DFT results

| Crystal | Case | Theory | Remark | Overall barrier (largest rise from any state to a later one, desorption included) [eV] |
|---|---|---|---|---|
| (101)-oriented alpha-cristobalite SiO₂ with a silanol number of 4.9 OH/nm2 (all single silanols) | reaction O-SiH(NMe2)(OH)* + H2O → O-SiH(OH)2* + HNMe2 (co-reactant's ligand exchange; following O-H* + SiH(NMe2)3 → O-SiH(NMe2)2* + HNMe2 and then O-SiH(NMe2)2* + H2O → O-SiH(NMe2)(OH)* + HNMe2; the grafted Si is bonded to one O of the surface), periodic cell with a 1.63 nm² cross section | RPBE//r2SCAN+rVV10 | r2SCAN+rVV10 missed its lab check on barriers; a higher saddle may lie on the way; the path ends above the lowest product, and the step's own rise may be far lower | 0.84 |